Calculated properties

Nb(110)–TaN(10−11) (ε-TaN type) interface by r2SCAN+rVV10 (remark: this method failed its lab check) → ideal work of separation 4.08 J/m^2, work of adhesion Wad (at most 2γ_metal) 4.08 J/m^2, contact angle 50 degrees
AlAs0.25Sb0.75/Al0.1875Ga0.8125Sb on GaSb(001) by HSE06 + spin-orbit coupling → barrier height for electrons going from AlAs0.25Sb0.75 to Al0.1875Ga0.8125Sb -0.117 eV, barrier height for holes going from AlAs0.25Sb0.75 to Al0.1875Ga0.8125Sb -0.464 eV, calculated bandgap of AlAs0.25Sb0.75 1.380 eV, calculated bandgap of Al0.1875Ga0.8125Sb 0.800 eV
Fd-3m NdMg2(110)/Fd-3m La2Zr2O7(110) interface by r2SCAN+rVV10 with HSE06 band edges (remark: this method failed a lab check: a barrier's change between two metals on one substrate; 4f levels left out) → n-SBH 1.17 eV, p-SBH 4.37 eV
I-43d Y2C3(100) on P4/nmm SnO(001) by r2SCAN+rVV10 with HSE06 band edges (remark: this method failed a lab check: a barrier's change between two metals on one substrate) → n-SBH -0.28 eV, p-SBH 0.53 eV